According to DFT (r2SCAN), a (110) thin film of Co2PtAl3 (~8 Å thick, indexed on the ordered crystal's axes, outermost Al replaced by Si) has a magnetic moment of 0.3 μB per atom.

According to PBEsol+SOC, the (111) surface of RhNi3 [Pm-3m] (4.1 Å film) has a magnetic moment of 0.8 μB per atom.